First-principles data

We ran TASK on an O vacancy with added N near the interface of amorphous HfO2 on amorphous InGa3Zn2O8 (1.0 Å into the amorphous HfO2 from interface 1) (remark: one site in one model; a metastable level in HSE06; the same calculation in HSE06 missed its lab check) and found that its transition level above valence band of amorphous InGa3Zn2O8 (0/-1) is 1.19 eV.

We ran r²SCAN on an O vacancy with added 2 H near the interface of amorphous Al2O3 on amorphous InGa3Zn2O8 (0.3 Å into the amorphous InGa3Zn2O8 from interface 1) (remark: one site in one model; one charge is only metastable; the glass itself may hold the carrier; the same calculation in HSE06 missed its lab check) and found that its transition level above valence band of amorphous InGa3Zn2O8 (+2/0) is 2.39 eV.